DFT results

crystal & theory & remark & transition-state energy for penetration relative to the free atom [eV] & energy change from an adatom on the pristine sheet to the transition state for crossing the sheet [eV] \\
\hline
one Ta atom on free-standing monolayer InSe with one Se vacancy in the upper face & HSE06+rVV10 on r2SCAN+rVV10 geometries & the same calculation in r2SCAN+rVV10 missed its lab check; may not be converged & -4.07 & 0.27 \\
one W atom on suspended single-layer 1H-MoS₂ with one O substituting for S on the upper side & HSE06+rVV10 on r2SCAN+rVV10 geometries & the same calculation in r2SCAN+rVV10 missed its lab check; the atom pulls one of the sheet's from its place & -1.01 & 0.83 \\